DFT results

Neutral La on the Au site (LaAu) in SrLaAuSTe₂ (Cmcm) (periodic cell with 36 atoms) was studied in HSE06 (remark: doubtful: the moment doesn't fit the electron count, so bands are partly filled on this k-mesh), where its calculated max. energy gap near EF equals 1.146 eV, its calculated energy gap between occupied and unoccupied states equals 0.000 eV, its total magnetic moment per cell equals 1.75 μB and its maximum atom-resolved spin moment equals 0.327 μB.